{"compound": "CoNiO2Te2", "space_group": "P4mm", "method": "DFT-PBEsol", "bulk modulus [GPa]": 104}
{"compound": "BaNi2Pt3", "space_group": "P6/mmm", "method": "MACE-MPA-0 (machine-learned potential)", "bulk modulus [GPa]": 132}